Computed values

a shorted capacitor of polar (Pca21) ZrO2 (001) between Si-ended WSi2(001) electrodes, 8 cation planes thick, tetragonal WSi2 strained to fit the film, abrupt single-domain model, polarization counted from cubic fluorite | r²SCAN+rVV10 (remark: not checked against measurements) | lower principal value of the electrode's lattice-mismatch strain when fitted to the film (positive if stretched): -0.2 % | maximum principal strain of the electrode matched to the film (tensile positive): 4.0 %
shorted MIM structure with rhodium-terminated RhAl(001) plates and a (001)-oriented P4mm PbZr0.5Ti0.5O3 insulator, 16 cation planes thick, ending in (Zr,Ti)O2 below and PbO above, ordered alloy, CsCl-type RhAl strained to fit the film, abrupt single-domain model | r²SCAN+rVV10 (remark: not checked against measurements) | lower principal value of the electrode's lattice-mismatch strain when fitted to the film (positive if stretched): -5.2 % | maximum principal strain of the electrode matched to the film (tensile positive): -5.2 %
a shorted capacitor of wurtzite Ga0.67Sc0.33N (0001) between Al-ended NiAl(001) electrodes, 8 cation planes thick, ordered alloy with zigzag chains of the rarer cation, CsCl-type NiAl strained to fit the film, abrupt single-domain model | r²SCAN+rVV10 (remark: not checked against measurements) | lower principal value of the electrode's lattice-mismatch strain when fitted to the film (positive if stretched): 0.2 % | maximum principal strain of the electrode matched to the film (tensile positive): 4.1 %
wurtzite-structured Ga0.67Sc0.33N(0001) thin film with rhenium (0001) top and bottom electrodes shorted together, 8 cation planes across the film, ordered cation sublattice with zigzag chains of the minority species, film's in-plane lattice imposed on hcp Re, no domain walls | r²SCAN+rVV10 (remark: not checked against measurements) | lower principal value of the electrode's lattice-mismatch strain when fitted to the film (positive if stretched): 3.9 % | maximum principal strain of the electrode matched to the film (tensile positive): 3.9 %